We ran DFT-LDA on a (110)-oriented BaTiO3/BaZrO3 perovskite superlattice (3 and 1 cation planes in turn, stress-free, space group Pmm2, pseudocubic axes a ≤ b) (remark: not checked against measurements; the cell is polar, so this may be a frozen ferroelectric's response) and found that its ionic contribution to the polarization based on formal charges is 18.8 μC cm⁻².
We ran DD-r²SCAN on the (Au_Si–Na_i) defect complex in Si (net spin 0 μB at charge 0 and 1 μB at charge -1, in a metastable form at charge 0) (remark: the spin is unsure; a lower electronic state was found; such values missed their lab check) and found that its emission linewidth at 0 K for electron capture by the 0 charge state is 0.08 eV.
We ran HSE06 on r²SCAN geometries on an O atom (bonded to 4 In; 1.75 Å from the defect) at interstitial H (charge -1; as a hydroxyl; nearest metals In at 2.3 Å, In at 2.6 Å, In at 2.7 Å, In at 2.9 Å and In at 3.0 Å) in amorphous In2O3 (remark: such values missed their lab check; a learned potential made the glass; metals trap two of the electrons, and in HSE06 such forms are almost never as stable as charge +1; includes a lasting rearrangement of the glass) and found that its C_Q(¹⁷O) is -2.36 MHz.
When a Hf atom (bonded to 5 O at 2.01 to 2.17 Å and 1 Hf at 3.46 Å; 2.0 Å from the defect's centre; 6.7 Å into the amorphous HfO2 from the interface) at an O vacancy (charge 0; 6.6 Å into the amorphous HfO2 from the interface) in a stack of HfO2/Si(001) is calculated with hybrid DFT (HSE06) (remark: one small model of the interface), the Hf IAO charge (ground state) is 1.30 e.
When the reaction NH3(g) → NH2* + H* (dissociative adsorption; NH2 goes to the Al atom and H to the N atom) at two top atoms that face each other across a trough (bare Al and bare N) on adsorbate-free AlN(10-10) (1.23 nm² cell) is calculated with ωB97M-V//r²SCAN+rVV10 (remark: not checked against measurements), the pre-reaction adsorption energy, negative when bound is -1.89 eV and the reaction energy from separated reactants to product is -2.06 eV.
We ran DFT (r2SCAN) on Re on Al's site in IrAl (space group Pm-3m) and found that its Bader charge on Re is 0.50 e, its magnetic moment on the Re atom is 1.63 Bohr magnetons, its V_rel is 6.3 Å^3, its shortest rhenium-iridium distance is 2.63 Å and its shortest rhenium-aluminum distance is 3.00 Å.
We ran optB86b-vdW on r²SCAN geometries on vacancy-mediated Pt diffusion in AlRh (space group Pm-3m, No. 221) (on Rh's site, paired with a vacancy of Rh) (remark: not checked against measurements; an upper bound; activation energies built on it missed their lab check) and found that its E_m (3D) is 3.45 eV and its E_saddle,max (solute hops) − E_min (solute–vacancy pair) is 3.26 eV.
When the C54-TiSi2(111) surface step SiCl4(a) → SiCl3(a) + Cl(a) (Si-terminated, 1.7 C6H6/nm² preadsorbed) (1.82 nm² cell) is calculated with harmonic transition-state theory on optB88-vdW//rev-vdW-DF2 (remark: the same calculation in rev-vdW-DF2 missed its lab check on clean surfaces' barriers; may be too fast, as any rise to the separated fragments isn't counted), the log10 of the forward rate constant in s⁻¹ at 200 °C is 6.5, the log10 of the forward rate constant in s⁻¹ at 300 °C is 7.5, the log10 of the forward rate constant in s⁻¹ at 400 °C is 8.3 and the log10(reaction probability per collision from the gas) at 300 °C, site blocking by the layer ignored is -2.5.
When dissolved Be in TiC (space group Fm-3m) (rich limits set by the pure elements or spontaneous vacancies, ignoring other compounds) is calculated with optB86b-vdW on r²SCAN geometries (remark: the same calculation in r2SCAN missed its lab check), the activation energy for C-vacancy-mediated diffusion at equilibrium under Ti-rich conditions, referenced to the most stable site is 2.00 eV and the equilibrium activation energy for diffusion by the C vacancy mechanism, relative to its most stable site (C-rich limit) is 3.33 eV.
We ran r²SCAN+rVV10 with HSE06 band edges on interstitial Ag in stibnite Sb2S3 (space group Pnma) (with the pure elements as reservoirs) (remark: a lower state may be missing; not checked against measurements) and found that its formation energy with the Fermi level at midgap is 0.57 eV and its thermodynamically stable charge state at E_F = E_VBM + E_g/2 is 1 e.
When a Cl atom (in Cl3Zr; bonded to Zr; one of 2 alike) of the adsorbed product of the step O-H* + ZrCl4 → O-ZrCl3* + HCl on am-HfO2 with a surface OH concentration of 6.7 per nm² (coverage 0.84 per nm²) is calculated with r²SCAN on r²SCAN+rVV10 geometries (remark: one small patch, and a learned potential made the glass; the product may have lower forms), the ground-state q_Bader(Cl) is -0.65 e, the net Bader charge of the core-ionized chlorine atom, core-hole charge included is 0.09 e, the core-hole-induced increase in the adsorbate's Bader electron count (overestimates CT) is 0.21 and the initial-state ΔBE(Cl 2p3/2) range across like atoms (max − min) is 0.31 eV.
When the (Ge_La–H_i) defect complex in hexagonal La2O3 (charge +1, spin 1/2, about Cs symmetry, nucleus: O with 1 H at 0.98 Å and 5 La at 2.58 to 2.85 Å, 3.28 Å from the atom with the most spin) is calculated with hybrid DFT (HSE06) (remark: this charge is never the stable one), the ¹⁷O principal hyperfine coupling constant (smallest in magnitude) is -11.0 MHz, the ¹⁷O HFC principal value A_ii (second largest in magnitude) is -11.1 MHz, the oxygen-17 hyperfine interaction tensor eigenvalue farthest from zero is -22.3 MHz and the core contribution to the ¹⁷O Fermi contact term is 2.71 MHz.
When Sn_Al in rhombohedral perovskite AlLaO3 (net spin 1 μB at charge 0 and 0 μB at charge -1) is calculated with hybrid DFT (HSE06) (remark: one charge is never the lowest (negative U); such energies were too low in their lab check), the vertical photoionization energy for electron emission from charge state -1 is 2.25 eV and the E_em^vert (h⁺ capture, initial q = -1) is 3.21 eV.
When S trapped at a vacancy of Al in TiAlN2 (space group I41/amd) (S next to 2 N, one Ti atom moved from its own site to a site of Al) is calculated with DFT (r2SCAN) (remark: rough, from a coarse k-mesh), the V_rel is 13.1 Å^3.
We ran DFT (r2SCAN) on NZr (space group Fm-3m, No. 225) (in uniaxial strain normal to (111), lateral lattice held) (remark: past the first instability in r2SCAN) and found that its in-plane normal stress in the [1-10] direction at the highest stress (tensile positive, compressive negative) is 11.5 GPa, its in-plane normal stress component orthogonal to [1-10] at the stress maximum (positive if tensile) is 11.5 GPa, its min. Zr-N distance at max. stress (neighbors defined at zero strain) is 2.68 Å and its length of the longest original Zr–N bond at the stress maximum is 2.68 Å.
When CH4* on Ni/Si-terminated NiSi(111) precovered with 5.2 CH3/nm² (1.16 nm² cell) is calculated with RPBE//rev-vdW-DF2 (remark: the same calculation in rev-vdW-DF2 missed its lab check on clean surfaces), the adsorption energy ΔE_ads (exothermic negative) is 0.08 eV and the change in E_ads with respect to the pristine surface (positive = less strongly bound) is 0.02 eV.
We ran hybrid DFT (HSE06) on the (N_O–Si_Hf) defect complex in HfO4Si (space group I41/amd, No. 141) (charge -2, spin 1/2, about C1 symmetry) and found that its N↑ − N↓ summed over all Hf atoms is 0.01 electrons, its N↑ − N↓ summed over all N atoms is 0.06 electrons, its N↑ − N↓ summed over all O atoms is 0.28 electrons and its N↑ − N↓ summed over all Si atoms is 0.64 electrons.
When the band of the Si-O stretch of OH bonded to Si (mixed with the bend of OH bonded to Si; motion of the slab's own bonds; 5 modes per cell) at the reacting site before the step O-SiMe3* + MoO2Cl2 → O-MoO2Cl* + SiMe3Cl (earlier: SiMe3(NMe2) binds at O-H and loses NMe2 as HNMe2) on α-cristobalite SiO2(101) surface with 4.9 single silanol groups per nm² (1.6 nm² cell) is calculated with DFT (PBEsol), the average interatomic distance in the bonds that stretch is 1.640 Å.
We ran r²SCAN+rVV10 on Ti-doped monoclinic Hf0.75Zr0.25O2 (P21/c) with 3.12% of cation sites substituted (stress-free, one quasi-random Hf23Zr8TiO64 cell) (remark: not checked against measurements) and found that its energy above the polar orthorhombic phase (Pca2_1) is -43.4 meV per formula unit.
We ran RPBE on r²SCAN geometries on dissolved Mo in N5Ta4 (space group I4/m, No. 87) (rich limits set by the pure elements or spontaneous vacancies, ignoring other compounds) (remark: not checked against measurements) and found that its Q_int (equilibrium, Ta-rich, from the most stable site) is 5.24 eV and its Q_int (equilibrium, N-rich, from the most stable site) is 7.01 eV.
We ran PBEsol ΔSCF on r²SCAN+rVV10 geometries on a C atom (in C2H5; bonded to 3 H and C) of reacted ZnEt2 (split into C2H5Zn (on O) and C2H5 (on Zn)) on hydroxylated (0001) surface of wurtzite ZnO with 5.6 bridging OH groups per nm² (coverage 0.92 per nm²) (remark: not checked against measurements; the slab has an unscreened polarization field; other products may be lower) and found that its C 1s binding energy shift vs. C bonded to 3 H and C in gas-phase DEZ is -2.68 eV.
When the (Ca_Al–La_Al) defect complex in α-Al2O3 (charge 0, spin 1/2, about C1 symmetry, nucleus: Al with 6 O at 1.80 to 1.99 Å, 1.96 Å from the atom with the most spin) is calculated with DD-PBE0 on HSE06 geometries (remark: the isotropic part lacks core polarization), the a_iso(²⁷Al) is -16.8 MHz and the ²⁷Al anisotropic hyperfine constant b (A∥ = a + 2b) is 0.49 MHz.
When interstitial Ga near the interface of amorphous Al2O3 on amorphous InGaZn4O7 (0.2 Å into the amorphous Al2O3 from interface 1, bonded to 4 O at charge +3, bonded to 3 O + 2 Zn at charge +1) is calculated with hybrid DFT (HSE06) (remark: one site in one model), the total spin magnetic moment (q = +1) is 0.00 Bohr magnetons, the length of the shortest bond formed by the Ga atom, with O, charge state +1 is 1.884 Å and the intrinsic atomic orbital charge, Ga atom, q = +1 is 0.25 e.
When the reaction acac* → CH3C(CH)O* + CH3CO* on Al/Ru-terminated RuAl(110) (acac: acetylacetonate) is calculated with harmonic transition-state theory on r²SCAN+rVV10//rev-vdW-DF2 (remark: the same calculation in rev-vdW-DF2 missed its lab check on barriers; the slab's lower magnetic state isn't used), the log10 of the forward rate constant in s⁻¹ at 200 °C is 5.7, the log10 of the forward rate constant in s⁻¹ at 300 °C is 7.1, the log10 of the forward rate constant in s⁻¹ at 400 °C is 8.1 and the lg(k_rev/s⁻¹) at 300 °C, site-normalised, unit coverages is 1.2.